First-principles data

| Compound | Case | Functional | Remark | Result |
|---|---|---|---|---|
| N on O's site in amorphous InGaZnO4 (cooled at 270 K/ps) | at an O site originally bonded to Zn at 1.93 Å, In at 2.06 Å, In at 2.13 Å | DFT (r2SCAN) | a learned potential made the glass; not checked against measurements, and a related check on crystals missed; a single hole may be bound too weakly; one site in one model; includes a lasting rearrangement of the glass | effective correlation energy U 1.14 eV |
| C vacancy near the interface of SiO2 on 4H-SiC(11-20) | interface 2, 3.8 Å deep in SiC (4H polytype), site with Si coordination number 4 | DFT (r2SCAN) | one site in one model; includes a wider rearrangement of the stack; the carrier is trapped on other atoms nearby; the same calculation in HSE06 missed its lab check | effective correlation energy U (charge -1) -0.24 eV; effective correlation energy U (charge -2) 1.17 eV |